Computed values

Within DFT-r2SCAN, an O atom (bonded to 2 In and 1 Ga; 2.53 Å from the defect) at an O vacancy holding two H (charge +2; as one H on metal and a hydroxyl; the missing O was bonded to 2 In, 1 Ga and 1 Zn; nearest metals Ga at 1.7 Å, Zn at 2.2 Å, In at 2.3 Å, In at 2.3 Å and In at 3.7 Å) in amorphous InGaZnO4 (cooled at 270 K/ps) (remark: such values missed their lab check; a learned potential made the glass) is found to have an electric quadrupole coupling constant C_Q of the O-17 nucleus of 6.63 MHz and a quadrupolar asymmetry parameter ηQ of 0.14.